Simulation summary

At the DFT-r2SCAN level, cubic LiRhO2 shows a theoretical band gap of 1.8 eV.
According to LDA (VWN), MoSSe in P-6m2 (P-6m2 ordering, 5% unlike pairs) (remark: doubtful: it includes the strain energy of another functional's geometry) has an energy relative to the P-6m2 order with 30% unlike pairs of -0.927 meV/atom.
At the SevenNet-l3i5 (machine-learned potential) level, BaSrTi2S6 in P4/mmm (remark: without LO-TO splitting) shows a highest zone-center phonon frequency of 418 cm-1.
At the PET-OMAD-S (machine-learned potential) level, Cd2HgSeTe2 in I-4m2 shows a formation energy of -0.3 eV/atom.